gaseous ICN, name: cyanogen iodide by B2GP-PLYP-D3(BJ)//ωB97X-D3(BJ) → vertical ionization energy 10.81 eV, adiabatic ionization energy 10.79 eV